DFT results

thermal ALD of NiSi on Ni/Si-terminated NiSi(111) from Ni(Me-amd)2, then SiH4, then H2, doses: 10 Pa for 2 s then 100 Pa for 10 s then 100 Pa for 10 s, with 5 s purges, Me-amd: N,N'-dimethylacetamidinate | a mean-field microkinetic model on optB88-vdW//rev-vdW-DF2 (worse than guessing on published processes) (remark: this model missed its lab check; growth from the precursor alone may be false; the precursor already loosens a ligand as it lands; the model has no sink for the precursor's carbon, so any that stays limits growth; unlimited, CVD-like growth from an endless supply of gas, off the film's composition, with solid C favoured) | net growth per cycle of nickel at a deposition temperature of 200 °C 1.2 atoms/nm² | net growth per cycle of silicon at a deposition temperature of 200 °C 2.4 atoms/nm²
thermal ALD of Ni2Si on Ni-terminated δ-Ni2Si(100) (axes b < a < c) from Ni(iPr-amd)2, then SiH2Cl2, doses: 10 Pa for 2 s then 100 Pa for 10 s, with 5 s purges, iPr-amd: N,N'-diisopropylacetamidinate | a mean-field microkinetic model on r2SCAN+rVV10//rev-vdW-DF2 (worse than guessing on published processes) (remark: this model missed its lab check; growth from the precursor alone may be false; the model has no sink for the precursor's carbon, so any that stays limits growth; some by-products' volatility is assumed; no growth of Ni2Si, with solid SiC favoured; that may be false, as this functional puts deposition too far uphill) | net growth per cycle of nickel at a deposition temperature of 100 °C 0.00 atoms/nm² | net growth per cycle of silicon at a deposition temperature of 100 °C 0.00 atoms/nm² | net growth per cycle of nickel at a deposition temperature of 200 °C 0.018 atoms/nm² | net growth per cycle of silicon at a deposition temperature of 200 °C 0.035 atoms/nm²